(Ca, W)-codoped t-Hf0.5Zr0.5O2 (P42/nmc) with dopants on 3.12% and 3.12% of cation sites, respectively (cell and ions relaxed to zero stress, single Hf15Zr15CaWO64 SQS cell) was studied in r²SCAN+rVV10 (remark: not checked against measurements), where its average high-frequency dielectric constant ε∞ equals 4.93.
(Y, Mo)-codoped t-Hf0.5Zr0.5O2 (P42/nmc) with dopants on 12.5% and 6.25% of cation sites, respectively (cell and ions relaxed to zero stress, single Hf13Zr13Y4Mo2O64 SQS cell) was studied in hybrid DFT (HSE06) (remark: not checked against measurements; the tetragonal cell is distorted, and is tetragonal only on average), where its average high-frequency dielectric constant ε∞ equals 4.57.
polar orthorhombic (Pca21) HfO2 with K on 6.25% of the cation sites and compensating vacancies on 4.69% of the O sites (cell and ions relaxed to zero stress, single Hf30K2O61 SQS cell) was studied in DFT (r2SCAN) (remark: not checked against measurements; the polar phase is strongly distorted), where its average high-frequency dielectric constant ε∞ equals 4.56.
Ti-substituted Hf0.5Zr0.5O2 with the tetragonal P42/nmc structure and an Ti cation fraction of 12.5% (in-plane cell vectors of the polar phase's (001) plane scaled by -2% biaxial strain, own orientation of lowest energy, one special quasi-random Hf14Zr14Ti4O64 cell) was studied in r²SCAN+rVV10 (remark: not checked against measurements; the tetragonal cell is distorted, and is tetragonal only on average), where its average high-frequency dielectric constant ε∞ equals 5.02.
Within r²SCAN+rVV10, tetragonal (P42/nmc) Hf0.5Zr0.5O2 with Sc on 12.5% of the cation sites and Mo on 6.25% of the cation sites (stress-free, one quasi-random Hf13Zr13Sc4Mo2O64 cell) (remark: not checked against measurements) is found to have an average high-frequency dielectric constant ε∞ of 5.03.
Pca2₁ HfO2 with Ca on 3.12% and W on 3.12% of the cation sites (cell and ions relaxed to zero stress, single Hf30CaWO64 SQS cell) was studied in r²SCAN+rVV10 (remark: not checked against measurements), where its average high-frequency dielectric constant ε∞ equals 4.78.
Pca2₁ Hf0.5Zr0.5O2 with Ba on 6.25% and Nb on 12.5% of the cation sites (cell and ions relaxed to zero stress, single Hf13Zr13Nb4Ba2O64 SQS cell) was studied in DFT-LDA (remark: not checked against measurements), where its average high-frequency dielectric constant ε∞ equals 5.59.
polar orthorhombic (Pca21) HfO2 with Si on 6.25% of the cation sites and Ti on 6.25% of the cation sites (stress-free, one quasi-random Hf28Si2Ti2O64 cell) was studied in hybrid DFT (HSE06) (remark: not checked against measurements; the polar phase is strongly distorted; the cell is held, and may deform if free), where its average high-frequency dielectric constant ε∞ equals 4.36.
monoclinic (P21/c) ZrO2 with Ce on 12.5% of the cation sites, with the dopants filling adjacent cation planes in turn, normal to the polar phase's a axis (stress-free, Zr28Ce4O64 cell) was studied in DFT (r2SCAN) (remark: not checked against measurements), where its average high-frequency dielectric constant ε∞ equals 5.08.
the P21/c monoclinic phase of ZrO2 with Sr dopants on 6.25% of cation sites and Nb co-dopants on 12.5% (cell and ions relaxed to zero stress, single Zr26Nb4Sr2O64 SQS cell) was studied in DFT (PBEsol) (remark: not checked against measurements), where its average high-frequency dielectric constant ε∞ equals 5.44.
Within r²SCAN+rVV10, cation–anion codoped Pca2₁ ZrO2 (Sc on 6.25% of cation sites, H on 3.12% of anion sites) (cell and ions relaxed to zero stress, single Zr30Sc2O62H2 SQS cell) (remark: not checked against measurements) is found to have an average high-frequency dielectric constant ε∞ of 5.05.
Within r²SCAN+rVV10, polar orthorhombic (Pca21) HfO2 with Tb on 6.25% of the cation sites and compensating vacancies on 1.56% of the O sites (cell and ions relaxed to zero stress, single Hf30Tb2O63 SQS cell) (remark: not checked against measurements) is found to have an average high-frequency dielectric constant ε∞ of 4.68.